DFT results

## tetragonal BiOBr
DFT-PBEsol results
calculated smallest direct gap: 2.428 eV
experiment: smallest direct gap 3.0 eV (293 K, optical absorption)

## GaTaO4 (space group C2/m), (110) surface, 3.6 Å film
HSE12s results
calculated smallest direct gap: 5.738 eV

## orthorhombic CsHg2GaTe4(001) surface (space group #23), 18.9 Å film
HSEsol results
calculated smallest direct gap: 2.103 eV

## monoclinic KAg3Te2(110) surface (space group #12), 8.6 Å film
DFT-HSE06 results
calculated smallest direct gap: 1.601 eV

## tetragonal Na2LiPSe4(100) surface (space group #82), 10.7 Å film
DFT-HSE06 results
calculated smallest direct gap: 2.608 eV

## rhombohedral LuOBr (space group #166), isolated sheet, 1 layer
HSE06+D3 results
calculated smallest direct gap: 5.294 eV

## orthorhombic PbBrI (space group #62)
DFT-PBEsol results
calculated smallest direct gap: 2.557 eV

## monoclinic Sr2HfBiO6(010) surface (space group #14), 11.9 Å film
DFT-PBEsol results
calculated smallest direct gap: 1.520 eV

## AgTlO2 (space group R-3m), (11-20) surface, 5.1 Å film
DFT-PBEsol results
calculated smallest direct gap: 0.350 eV

## monoclinic ordered PtSe1.5Te0.5 (space group #12), isolated sheet, 2 layers
DFT-HSE06 results
calculated smallest direct gap: 0.919 eV

## orthorhombic RbSrCl3(001) surface (space group #62), 7.6 Å film
HISS results
calculated smallest direct gap: 6.423 eV

## GaSe2 (space group P-1)
r2SCAN+D3(BJ) results
calculated smallest direct gap: 0.758 eV

## AlSb (space group P42/mnm), (100) surface, 11.2 Å film
DFT-PBEsol results
calculated smallest direct gap: 0.330 eV
experiment: bulk AlSb (zincblende, F-43m): smallest direct gap 2.22 eV (298 K, electroreflectance)

## orthorhombic Ca2ZrO4(010) surface (space group #55), 4.9 Å film
HSEsol results
calculated smallest direct gap: 4.760 eV

## InGa3PAs3 (space group P1), (010) surface, 6.0 Å film
DFT (LDA) results
calculated smallest direct gap: 0.598 eV

## hexagonal LaScNiP2 (space group #186)
DFT-HSE06 results
remark: doubtful: the gap is so narrow that the bands may be crossed or inverted
calculated smallest direct gap: 0.501 eV

## monoclinic ordered In0.5Ga0.5S(001) surface (space group #15), 11.9 Å film
WC results
calculated smallest direct gap: 0.831 eV

## hexagonal KZnP(11-20) surface (space group #194), 4.0 Å film
DFT-r2SCAN results
calculated smallest direct gap: 1.796 eV

## orthorhombic Ca2CdSb2 (space group #36)
DFT-HSE06 results
calculated smallest direct gap: 1.206 eV

## orthorhombic NaCaClBr2 (space group #63)
HSEsol results
calculated smallest direct gap: 5.327 eV

## trigonal CaMg2PBi(11-20) surface (space group #156), 8.9 Å film
HISS results
calculated smallest direct gap: 1.609 eV

## SrTeO4 (space group Pbcn)
DFT-HSE06 results
calculated smallest direct gap: 4.453 eV

## monoclinic RbTlCdSe2 (space group #12)
DFT-PBEsol results
calculated smallest direct gap: 1.533 eV

## orthorhombic Cu2O(110) surface (space group #63), 13.1 Å film
HSE12s results
calculated smallest direct gap: 2.143 eV
experiment: bulk Cu2O (Pn-3m): band gap 2.0 eV (bulk)

## tetragonal GaAl4As2Sb3(100) surface (space group #119), 4.2 Å film
DFT-PBEsol results
calculated smallest direct gap: 1.030 eV

## monoclinic Pb4SnSTe4(010) surface (space group #8), 6.9 Å film
HSE03 results
calculated smallest direct gap: 0.524 eV

## cubic SrTiF6 (space group #225)
HISS results
calculated smallest direct gap: 8.266 eV

## rhombohedral CdZn2S3 (space group #160)
DFT-HSE06 results
calculated smallest direct gap: 2.627 eV

## trigonal Ca2PbBr6(10-10) surface (space group #162), 12.6 Å film
PBEsol+D3(BJ) results
calculated smallest direct gap: 3.617 eV

## monoclinic RbAuSeS2(110) surface (space group #15), 10.9 Å film
sX-LDA results
calculated smallest direct gap: 2.170 eV

## monoclinic VMoNbS6 (space group #8)
HSE06+D3(BJ) results
remark: doubtful
calculated smallest direct gap: 0.488 eV

## FrNbF6 (space group R-3)
TM results
calculated smallest direct gap: 5.689 eV